{"compound": "Pd3Cu2In2", "space_group": "C2/m", "method": "BEEF-vdW", "density of states within about 0.2 eV of the Fermi level [states/eV per atom]": 0.363}
{"compound": "Al5B2P5As2", "space_group": "Imm2", "method": "MACE-MPA-0 (machine-learned potential)", "shear modulus (Hill average) [GPa]": 39.85, "Young's modulus (Hill average) [GPa]": 104.4, "Poisson's ratio (Hill average)": 0.310, "Vickers hardness (empirical estimate) [GPa]": 6.017, "longitudinal speed of sound in a polycrystal [km/s]": 7.052, "transverse speed of sound in a polycrystal [km/s]": 3.699}